{"formula": "2H-moly disulfide", "sg": "P6₃/mmc", "case": "Auᵢ", "xc": "DD-RSH-CAM", "remark": "a lower state may be missing; this method missed its lab check", "highest thermodynamically stable charge state [e]": 1, "lowest stable charge state [e]": -1}
{"formula": "an isolated pair of neutral Li and Ar atoms", "case": "lowest electronic state found, spin-unrestricted", "xc": "scalar-relativistic r2SCAN", "spin-squared expectation value ⟨S²⟩ at 0.6 Å": 0.75, "spin-squared expectation value ⟨S²⟩ at 0.7 Å": 0.75, "spin-squared expectation value ⟨S²⟩ at 0.8 Å": 0.75, "spin-squared expectation value ⟨S²⟩ at 0.9 Å": 0.75, "spin-squared expectation value ⟨S²⟩ at 1 Å": 0.75, "spin-squared expectation value ⟨S²⟩ at 1.1 Å": 0.75}